Calculated properties

We ran sX-LDA on ZnAuPt2Ba4 (#187) ((11-20)-plane biaxial strain: +2.4%) and found that its calculated Eg is 0.00 eV.
We ran PET-OMAD-S+D3(BJ) (machine-learned potential) on C4HAs5 (#14) and found that its minimum optical phonon frequency ω_min at the Γ point (imaginary modes negative) is 45.26 cm^-1.